Simulation summary

MoF6 adsorbed on Si0.5Ge0.5(100)-(2×1):H (1 H per dimer atom) (1.22 nm² supercell) was studied in r²SCAN+rVV10 (remark: an electron probably moves on adsorption; one random arrangement of the alloy), where its shortest distance from the molecule's F to the surface's Ge equals 3.09 Å and its elongation of the molecule's most stretched Mo-F bond on adsorption equals 3 %.